Ca substituting for Ba (4-fold site) in Ba5SrMg4 (space group P4/mmm) (1 in 20) was studied in r2SCAN meta-GGA, where its a-axis lattice constant equals 4.368 Å, its length of lattice vector c equals 23.79 Å, its average nearest-neighbor distance at the 4-coordinate dopant site equals 3.510 Å and its relative change in volume per atom equals -1.519 %.

Within r2SCAN+D3(BJ), NbMo3S6Se2 (space group Pm) is found to have an a-axis lattice constant of 5.619 Å, a unit-cell edge length b of 3.246 Å and a length of lattice vector c of 12.39 Å.

Within r2SCAN meta-GGA, Ni3Ti2Mg (space group P4/mmm) is found to have an a-axis lattice constant of 3.003 Å, a length of lattice vector c of 9.168 Å, a volumetric mass density of 5.946 g/cm3, an average nearest-neighbor distance ⟨d_NN⟩ of 2.548 Å and a mean interatomic distance between magnesium and its 14 nearest neighbouring atoms of 2.886 Å.

Pb substituting for Ge (site 3 of 7) in Sn7Ge7Si2 (space group P3m1) (1 in 21) was studied in r2SCAN meta-GGA, where its a-axis lattice constant equals 4.283 Å, its length of lattice vector c equals 28.15 Å, its average nearest-neighbor distance at the 4-coordinate dopant site equals 2.823 Å and its relative change in volume per atom equals 1.306 %.

Se substituting for Te (3-fold site) in Bi3Te2S (space group P-3m1) (1 in 16) was studied in r2SCAN+D3(BJ), where its a-axis lattice constant equals 4.314 Å, its length of lattice vector c equals 23.80 Å, its average nearest-neighbor distance at the 3-coordinate dopant site equals 2.888 Å and its relative change in volume per atom equals -0.554 %.

A Se substitutional on Sb (site 4 of 6) in Al3In5Sb8 (space group Amm2) (1 in every 16 substituted) was studied in r2SCAN meta-GGA, where its a-axis lattice constant equals 4.532 Å, its unit-cell edge length b equals 9.081 Å, its length of lattice vector c equals 25.51 Å, its average nearest-neighbor distance at the 4-coordinate dopant site equals 2.701 Å and its relative change in volume per atom equals -0.297 %.

Within r2SCAN meta-GGA, an Al substitutional on Cd in InCdSbSe (space group R3m) (1 in every 7 substituted) is found to have an a-axis lattice constant of 4.499 Å, a length of lattice vector c of 21.95 Å, an average nearest-neighbor distance at the 4-coordinate dopant site of 2.536 Å and a relative change in volume per atom of -0.328 %.

C substituting for N (site 2 of 2) in ScTi5N6 (space group C2/m) (1 in 24) was studied in r2SCAN meta-GGA, where its a-axis lattice constant equals 5.235 Å, its unit-cell edge length b equals 9.068 Å, its length of lattice vector c equals 5.240 Å, its average nearest-neighbor distance at the 6-coordinate dopant site equals 2.122 Å and its relative change in volume per atom equals 0.314 %.